Calculated properties

methyl-functionalized amorphous SiO₂ (model of SiOCH) with 2.8 Si-CH₃/nm² and 1.4 OH/nm², bis(dimethylamino)dimethylsilane adsorbed, 1.45 nm² cell by r2SCAN+rVV10 (remark: not checked against measurements; one patch of a glass that a learned potential made; the slab may have a lower form) -> molecular adsorption energy (negative if bound) -0.92 eV